DFT results

[r2SCAN+D4] BaO8Cl2 (Fddd), P-on-O substitution (2-fold site), 1 of 32 replaced: substitutional energy = 4.74 eV
[HSE06] MgBePb2P4 (I-4): calculated Eg = 0.93 eV
[WC] AuAgSn2 (P21/m), (010) surface, 6.5 Å film (remark: doubtful: it includes the strain energy of another functional's geometry): surface formation energy = 0.68 J m⁻²
[rev-vdW-DF2] B1 NbC, Bi-on-Nb substitution, 1 of 16 replaced (remark: doubtful: it includes the strain energy of another functional's geometry): substitutional energy = 7.53 eV